Simulation summary

Mn₂CoSn₃ in Cmmm, #65, Sn-site Ge (Ge_Sn) (site 2 of 2), 1 out of 18
functional: GGA-PBEsol
unit-cell parameter a: 5.275 Å
lattice parameter b: 9.038 Å
lattice parameter c: 4.349 Å
average distance from the dopant site to its 6 nearest neighbors: 2.576 Å
change in average atomic volume: -1.104 %

CaAuAl₂ in Cmcm, #63
functional: HSE
density of states within about 0.4 eV of the Fermi energy: 0.266 states/eV per atom

Ta2Pt3S2Se8 in P-1, Bi substituting for Ta, 1 in 4
functional: optB88-vdW
density of states within about 0.4 eV of the Fermi energy: 0.227 states/eV per atom

Ga6AlAsSb6 in R3m, neutral Ga vacancy (site 6 of 6), 42-atom cell
functional: GGA-PBEsol
density of states within about 0.4 eV of the Fermi energy: 0.198 states/eV per atom

Hf₃ZrCo₂ in Pmc2₁, #26
functional: PET-OMat-S (machine-learned potential)
V/N: 18.3 Å3/atom

Sc4InS2 in Cmcm, neutral Sc vacancy (10-fold site), 28-atom cell, from the pure elements
functional: HSE
remark: doubtful: it includes the strain energy of another functional's geometry
defect formation enthalpy ΔHf: 2.19 eV

Ag4Sn2Se5 in P-1, S substituting for Se (next to 6 Sn), 1 in 15
functional: GGA-PBEsol
density of states within about 0.4 eV of the Fermi energy: 0.452 states/eV per atom

TaPtZn₂ in P4mm, #99, (110) facet, t_film = 8.0 Å
functional: HSE03+SOC
calculated energy gap: 0.00 eV

silver aluminate in P6₃/mmc, #194, (10-10) facet, t_film = 5.0 Å
functional: HSE
calculated energy gap: 2.49 eV
experimental value: bulk AgAlO2 (β, cristobalite type): band gap 2.95 eV

Th2Ge, (101) film, about 12 Å thick
functional: SG4
work function Φ: 2.93 eV

Cd₂ZnS₂Te in Cm, #8, (010) facet, t_film = 4.1 Å
functional: HSE
mean NN distance: 2.393 Å
extent of the slab's atomic coordinates along the surface normal: 3.184 Å
minimum interatomic distance: 2.253 Å

MgSc₄Ag₅ in P4/mmm, #123, (101) facet, t_film = 9.8 Å
functional: r²SCAN
mean NN distance: 2.873 Å
extent of the slab's atomic coordinates along the surface normal: 9.157 Å
minimum interatomic distance: 2.820 Å

Rh₂Pd₃ in R-3m, #166
functional: GGA-PBEsol
density of states within about 0.2 eV of the Fermi energy: 1.713 states/eV per atom
VRH shear modulus G: 89.48 GPa
VRH Young's modulus: 238.3 GPa
c11: 379.8 GPa
c12: 179.6 GPa
c13: 153.2 GPa

Sb₃AsS₆, S-site Se (Se_S) (site 4 of 6) in a sheet, 1 out of 18
functional: GGA-PBEsol
unit-cell parameter a: 3.749 Å
lattice parameter b: 9.937 Å
geometric thickness (center to center of the outermost atoms): 5.337 Å
d_avg (doped site to nearest atom): 2.586 Å
ΔA_atom/A_atom: 0.084 %

GaAl₃PAs₃ in P3m1, #156
functional: HSE
calculated largest energy gap near the Fermi level: 2.067 eV
calculated occupied-unoccupied gap: 2.067 eV

Ti₂InN in P6₃/mmc, #194, (11-20) facet, t_film = 4.6 Å
functional: GGA-PBEsol
work function Φ: 3.81 eV

RhCo₈S₈ in I4/mmm, #139, Co-site Sn (Sn_Co), 1 out of 16
functional: GGA-PBEsol
density of states within about 0.4 eV of the Fermi energy: 0.528 states/eV per atom

Ge7Si9 in Cm, neutral Si vacancy (site 1 of 9), 48-atom cell
functional: r²SCAN
remark: doubtful: the moment doesn't fit the electron count, so bands are partly filled on this k-mesh
total spin magnetic moment of the cell: 0.750 Bohr magnetons
largest atomic spin magnetic moment: 0.197 Bohr magnetons

Cr2Pd2AgAu3 in Fmmm
functional: GGA-PBEsol
enthalpy of mixing ΔH_mix from the P4/mmm end members CrPdAu₂ and CrPdAg₂: -10.22 meV/atom
Poisson's ratio νH in the Hill approximation: 0.349
polycrystalline longitudinal sound velocity: 4.183 km s⁻¹
polycrystalline transverse sound velocity: 2.014 km s⁻¹
elastic-constant Debye temperature TD: 269.8 K

Ga₅NP₂As₂ in Imm2, #44, neutral P vacancy (V_P), 30-atom simulation cell
functional: GGA-PBEsol
density of states within about 0.4 eV of the Fermi energy: 0.114 states/eV per atom

Au4Ag3In2, (001) film, about 8 Å thick (on the ordered crystal's own axes), with Sn for the outermost Ag
functional: HSE
work function Φ: 4.66 eV

Ru₂Co₃, (100)-oriented film, ~11 Å thick ({211} of the parent cubic lattice), outermost Ru replaced by Fe
functional: HSE
calculated energy gap: 0.00 eV

Rb₃AuSn₄ in Pmmn, #59, (100) facet, t_film = 10.6 Å
functional: r²SCAN
electron affinity χ: 2.86 eV

LaPtInGa₂ in P4/nmm, #129, (100) facet, t_film = 6.6 Å
functional: optB88-vdW
work function Φ: 4.13 eV